am-InGaZnO<sub>4</sub>, O atom (bonded to 2 In and 1 Ga at 1.84 to 2.14 Å), undefected host, quenched structure no. 3 by LAK on r2SCAN geometries (remark: such values missed their lab check; a learned potential made the glass) -> electric quadrupole coupling constant C_Q of the O-17 nucleus 4.92 MHz
amorphous In-Ga-Zn oxide (In:Ga:Zn = 1:1:2), O atom (bonded to 1 Ga and 2 Zn; 3.16 Å from the defect) at interstitial H (charge -1; as a hydroxyl; nearest metals Zn at 2.5 Å, Zn at 2.6 Å, Ga at 2.9 Å, In at 3.4 Å and Ga at 3.5 Å) by HSE06 on r2SCAN geometries (remark: such values missed their lab check; a learned potential made the glass; metals trap two of the electrons, and in HSE06 such forms are almost never as stable as charge +1; the sign means little, as η is near 1) -> electric quadrupole coupling constant C_Q of the O-17 nucleus 4.61 MHz
a-InGaZnO (In:Ga:Zn = 4:2:3), O atom (bonded to 1 In, 1 Ga and 1 Zn; 3.12 Å from the defect) at an O vacancy holding one H (charge +1; as H on metal; the missing O was bonded to 2 In and 2 Zn; nearest metals Zn at 1.8 Å, Zn at 1.9 Å, In at 2.0 Å, In at 2.6 Å and In at 3.7 Å) by HSE06 on r2SCAN geometries (remark: such values missed their lab check; a learned potential made the glass) -> electric quadrupole coupling constant C_Q of the O-17 nucleus 4.79 MHz
amorphous In-Ga-Zn oxide (In:Ga:Zn = 2:3:1), O atom (bonded to 2 In and 1 Ga; 3.48 Å from the defect) at an O vacancy holding one H (charge -1; as H on metal; the missing O was bonded to 1 In and 2 Ga; nearest metals Ga at 1.6 Å, Ga at 2.2 Å, In at 2.5 Å, Ga at 2.7 Å and Ga at 3.5 Å) by LAK on r2SCAN geometries (remark: such values missed their lab check; a learned potential made the glass; it may ionize in a larger cell; metals trap two of the electrons, and in HSE06 such forms are almost never as stable as charge +1) -> electric quadrupole coupling constant C_Q of the O-17 nucleus 5.21 MHz
a-InGaZnO (In:Ga:Zn = 1:3:2), O atom (bonded to 2 Ga and 1 Zn; 3.66 Å from the defect) at an O vacancy holding one H (charge +1; as H on metal; the missing O was bonded to 1 In and 2 Ga; nearest metals Ga at 1.9 Å, Ga at 1.9 Å, In at 2.7 Å, Zn at 3.4 Å and In at 3.5 Å) by LAK on r2SCAN geometries (remark: such values missed their lab check; a learned potential made the glass) -> electric quadrupole coupling constant C_Q of the O-17 nucleus 5.22 MHz
a-InGaZnO (In:Ga:Zn = 3:1:1), O atom (bonded to 1 In and 3 Zn at 1.96 to 2.14 Å), undefected host, quenched structure no. 4 by r²SCAN (remark: such values missed their lab check; a learned potential made the glass) -> electric quadrupole coupling constant C_Q of the O-17 nucleus 3.46 MHz, EFG asymmetry parameter η 0.24
a-InGaZnO (In:Ga:Zn = 1:3:6), O atom (bonded to 4 Zn; 3.83 Å from the defect) at an O vacancy (charge +2; the missing O was bonded to 1 Ga and 2 Zn; nearest metals Zn at 1.9 Å, Ga at 2.4 Å, Zn at 2.5 Å, Ga at 2.8 Å and Zn at 3.6 Å) by LAK on r2SCAN geometries (remark: such values missed their lab check; a learned potential made the glass; the sign means little, as η is near 1) -> electric quadrupole coupling constant C_Q of the O-17 nucleus -2.27 MHz
a-InGaZnO (In:Ga:Zn = 5:1:6), O atom (bonded to 1 In, 1 Ga and 2 Zn; 3.58 Å from the defect) at an O vacancy holding one H (charge +1; as H on metal; the missing O was bonded to 2 In and 2 Zn; nearest metals Zn at 1.9 Å, In at 2.0 Å, In at 2.2 Å, Zn at 2.4 Å and Zn at 3.0 Å) by LAK on r2SCAN geometries (remark: such values missed their lab check; a learned potential made the glass) -> electric quadrupole coupling constant C_Q of the O-17 nucleus -2.14 MHz
amorphous indium gallium oxide with an atomic In:Ga ratio of 1:5, O atom (bonded to 1 In and 2 Ga; 3.10 Å from the defect) at an O vacancy holding one H (charge +1; as H on metal; the missing O was bonded to 3 Ga; nearest metals Ga at 1.8 Å, Ga at 2.2 Å, Ga at 2.3 Å, Ga at 2.8 Å and Ga at 3.4 Å) by LAK on r2SCAN geometries (remark: such values missed their lab check; a learned potential made the glass) -> electric quadrupole coupling constant C_Q of the O-17 nucleus 4.86 MHz
amorphous In-Ga-Zn oxide (In:Ga:Zn = 1:1:4), O atom (bonded to 4 Zn at 1.96 to 2.05 Å), defect-free, quenched sample 3 by r2SCAN with semicore states (remark: such values missed their lab check; a learned potential made the glass) -> electric quadrupole coupling constant C_Q of the O-17 nucleus 4.07 MHz
a-InGaZnO (In:Ga:Zn = 1:2:1), O atom (bonded to 1 In, 2 Ga and 1 Zn at 1.84 to 2.30 Å), undefected host, quenched structure no. 1 by r2SCAN with semicore states (remark: such values missed their lab check; a learned potential made the glass; the sign means little, as η is near 1) -> electric quadrupole coupling constant C_Q of the O-17 nucleus 3.70 MHz
a-InGaZnO (In:Ga:Zn = 10:1:1), O atom (bonded to 2 In and 1 Ga; 3.14 Å from the defect) at an O vacancy (charge +2; the missing O was bonded to 3 In; nearest metals In at 2.4 Å, In at 2.6 Å, In at 2.9 Å, In at 2.9 Å and Zn at 3.2 Å) by LAK on r2SCAN geometries (remark: such values missed their lab check; a learned potential made the glass; the sign means little, as η is near 1) -> electric quadrupole coupling constant C_Q of the O-17 nucleus 4.30 MHz